InBPAs (space group R3m) was studied in PET-OMat-S+D3(BJ) (machine-learned potential), where its incompressibility equals 77 GPa.
MgCdHgSe3 (space group P3m1) was studied in DFT-PBEsol (remark: without LO-TO splitting), where its highest optical phonon frequency at Γ equals 280 cm^-1.
Within rev-vdW-DF2, monoclinic YScNb2O8 (space group P2, No. 3) is found to have a direction-averaged hole mass m_h (harmonic mean) of 2.296 mₑ.
Within PET-OMat-S (machine-learned potential), orthorhombic CoCuSn2 (space group Pmn21, No. 31) is found to have a VRH shear modulus G of 31.15 GPa and an isotropic Young's modulus in the Voigt–Reuss–Hill (VRH) scheme of 84.19 GPa.
Within DFT-PBEsol, trigonal ordered ZnSe0.5Te0.5 (space group P3m1, No. 156) (at 8 gigapascals) is found to have an atomic volume of 22.5 A^3/atom.
rhombohedral ZrNb5N6 (space group R32, No. 155) (+4.5% (10-10) biaxial strain) was studied in DFT (LDA) (remark: doubtful: the average over energy may be far from the value at the Fermi level itself, and can even change the other way), where its mean density of states in a window of roughly ±0.4 eV centred on E_F equals 0.298 states/eV per atom.
Within r²SCAN+rVV10, trigonal Ga2SiTe (space group P3m1, No. 156) (+2% (0001) biaxial strain) is found to have a strain energy of 8.994 meV per atom and an average of the two in-plane principal stresses (tension taken as positive) of 2.520 GPa.
rhombohedral PdCoOTe (space group R3m, No. 160) was studied in DFT-r2SCAN, where its mean density of states in a window of roughly ±0.2 eV centred on E_F equals 0.482 states/eV per atom, its average electron speed at the Fermi level equals 4.582 10⁵ m/s, its spin polarization around the Fermi energy equals -35.63 % and its largest local spin magnetic moment μ_spin equals 2.358 μB.
Within rSCAN, cubic KLaHfTiO6 (space group F-43m, No. 216) is found to have a calculated band-gap energy of 2.83 eV.
Within DFT (LDA), tetragonal Bi2RuFeO6 (space group P4/mmm, No. 123) is found to have a magnetic moment per atom of 0.53 μB per atom.
Within HSE06@PBE, rhombohedral Mg2AsI (space group R3m, No. 160) ([11-20] axis strained uniaxially by +3%) is found to have a calculated band-gap energy of 1.36 eV.
Within DFT-PBE, TmAg2In (space group Fm-3m) is found to have a magnetic moment per atom of 0.34 μB per atom.
Within DFT-PBEsol, Zr4CAs4 (space group I4/mmm) (-3.6% biaxial strain in the (001) plane) is found to have an atomic volume of 25.1 A^3/atom.
SnGeSe2 (space group Pmn21) was studied in GW (G₀W₀@PBE), where its calculated band-gap energy equals 0.69 eV.
Within DFT-PBE, HfZr3O8 (space group P-4m2) (+1.5% biaxial strain in the (001) plane) is found to have a calculated band-gap energy of 3.82 eV.
trigonal LiPdGaF6 (space group P-31c, No. 163) (+2% (0001) biaxial strain) was studied in DFT (LDA), where its mean density of states in a window of roughly ±0.4 eV centred on E_F equals 0.557 states/eV per atom.